DFT results

MnO (100) surface, no adsorbates, reaction Mn* + NbF5(g) → [1 Nb in Mn's place, with 3 F adsorbed]* + MnF2(g) at a top Mn atom (originally bonded to 5 O), surface unit cell of 1.35 nm² by ωB97M-V//r2SCAN+rVV10 (remark: not checked against measurements) → ΔE<sub>conv</sub> 0.17 eV
bare bixbyite Y2O3(111), reaction Y* + SiBr4(g) → [1 Si in Y's place, with 1 Br adsorbed]* + YBr3(g) at a top Y atom (originally bonded to 5 O), 1.94 nm² cell by RPBE//r2SCAN+rVV10 (remark: not checked against measurements) → ΔE<sub>conv</sub> -1.97 eV
a-SiO<sub>2</sub> with 1.4 free OH/nm², reaction Si* + 2 BF3(g) → [2 B in Si's place, with 2 F adsorbed]* + SiF4(g) at a top Si atom (originally bonded to 4 O), surface unit cell of 1.45 nm² by ωB97M-V//r2SCAN+rVV10 (remark: not checked against measurements; a state may be metastable; one patch of a glass that a learned potential made; the site is in a strained three-membered ring; the surface is metastable, as it has a lower form) → ΔE<sub>conv</sub> -2.44 eV
pristine rutile GeO<sub>2</sub>(110), reaction Ge* + TiCl4(g) → [1 Ti in Ge's place]* + GeCl4(g) at a top Ge atom (originally bonded to 5 O), surface unit cell of 1.43 nm² by RPBE//r2SCAN+rVV10 (remark: not checked against measurements; sensitive to the slab's thickness) → ΔE<sub>conv</sub> -0.50 eV
pristine rutile SnO<sub>2</sub>(110), reaction Sn* + SiBr4(g) → [1 Si in Sn's place]* + SnBr4(g) at a top Sn atom (originally bonded to 5 O), surface unit cell of 1.29 nm² by ωB97M-V//r2SCAN+rVV10 (remark: not checked against measurements; sensitive to the slab's thickness) → ΔE<sub>conv</sub> -1.31 eV